Calculated properties

* am-InGaZnO4, Zn atom (bonded to 4 O; 3.50 Å from the defect) at interstitial H (charge -1; as H on metal; nearest metals Zn at 1.7 Å, Zn at 1.7 Å, Ga at 2.2 Å, In at 2.8 Å and In at 3.0 Å): HSE06 on r2SCAN geometries (remark: such values missed their lab check; a learned potential made the glass; usually not the lowest form at this charge) quadrupole coupling C_Q of ⁶⁷Zn 22.9 MHz